amorphous SiO2 with a surface OH density of 4.1 nm⁻², band of the antisymmetric Si-O stretch of O bonded to two Si (the lower in wavenumber of 2 such; one mode per cell) at the reacting site after the step O-H* + O-SiCl3* → (O)2SiCl2* + HCl (earlier: SiCl4 binds at O-H and loses Cl as HCl), in-plane cell area of 1.5 nm²; rev-vdW-DF2 (remark: such values missed their lab check in r2SCAN+rVV10; one small patch, and a learned potential made the glass; the product may have lower forms); vibrational frequency in the harmonic approximation: 938 cm⁻¹
dissociative ionization of gaseous GeHBr2 into GeBr2 + H⁺ + 2 e⁻ by electron impact; CCSD(T)//ωB97X-D3(BJ) (remark: not checked against measurements); reaction threshold energy from thermochemistry at 0 K: 14.96 eV
gas-phase dissociative electron attachment e⁻ + RuCpEt(CO)2 → RuEt(CO)2⁻ + Cp; PBE0-D3(BJ)//ωB97X-D3(BJ) (remark: not checked against measurements); reaction threshold energy from thermochemistry at 0 K: 2.03 eV
wurtzite AlN (P63mc), Sb on Al's site, neutral, 1e20 defects/cm³, averaged over directions; PBEsol (partly with r2SCAN force constants) + T-matrix and Boltzmann transport (remark: the same calculation in r2SCAN missed its lab check); κ_lat at room temperature with boundary scattering (L = 20 nm): 26.1 W m⁻¹ K⁻¹; κ_lat at room temperature with boundary scattering (L = 100 nm): 49.5 W m⁻¹ K⁻¹; κ_lat at room temperature with boundary scattering (L = 1000 nm): 68.7 W m⁻¹ K⁻¹
asymmetrical tilt boundary (-1 1 11)/(-7 7 5) in face-centered cubic copper, tilt axis [110], misorientation 55.9°; DFT-r2SCAN (remark: a lower structure may exist); excess volume per area, ΔV/A: 0.17 Å; min. Cu-Cu interatomic distance, d_min: 2.36 Å
H at the Ru(0001)/TiN(001) coincidence interface, A = 1.01 nm² per solute, coincidence lattice of 16:11 surface meshes, azimuthal rotation 4.3°, TiN strained by 3.1% and -0.2%; DFT-r2SCAN (remark: this method missed its lab check; an idealized interface, with no sites tried inside the TiN); change in ideal work of separation per segregant atom, Rice-Wang thermodynamic model, segregant on the Ru fracture surface (negative if embrittling): -0.82 eV; segregation-induced change in ideal work of fracture per unit area, solute ending up on the Ru fracture surface: -0.13 J m⁻²
non-crystalline InGaZnO4, reaction In-O + H2O → In-OH + H-O of one molecule with one In-O bond, at one 2.09 Å bond picked as typical, with the attacked In bonded to 5 O, and the leaving O to 1 Ga, 1 Zn and 1 In at angles of 102° and 137° to the bond; r2SCAN on r2SCAN+rVV10 geometries (remark: the same calculation in r2SCAN+rVV10 missed its lab check on reaction energies; a learned potential made the glass; other bonds change too; the search is unsure in glasses with a metal; the attacked bond doesn't fully break; the search may have missed a lower form); ΔE_rxn (vs. free molecule + empty glass, negative = favourable): 1.29 eV
amorphous In-Zn mixed oxide with a molar In-to-Zn ratio of 5:1, O atom (bonded to 4 In; 3.30 Å from the defect) at interstitial H (charge -1; as a hydroxyl; nearest metals In at 2.7 Å, In at 2.8 Å, In at 2.8 Å, In at 2.8 Å and In at 2.9 Å); HSE06 on r2SCAN geometries (remark: such values missed their lab check; a learned potential made the glass; metals trap two of the electrons, and in HSE06 such forms are almost never as stable as charge +1; includes a lasting rearrangement of the glass); oxygen-17 quadrupolar coupling C_Q: 3.15 MHz